Computed values

low-cristobalite SiO2 (101) facet terminated by single silanols at 4.9/nm², Cl atom (in Cl2Si; bonded to Si; accepting an H bond from O; one of 2 alike) of the adsorbed product of the step O-H* + O-SiCl3* → (O)2SiCl2* + HCl (earlier: SiCl4 binds at O-H and loses Cl as HCl), surface concentration Γ = 0.61 nm⁻² by r2SCAN+rVV10 (remark: the product may have lower forms) → bond length Cl-Si 2.04 Å, hydrogen-bond length from H to its acceptor (accepted from O) 2.39 Å, height above the adsorbate-free surface's top heavy atom 2.0 Å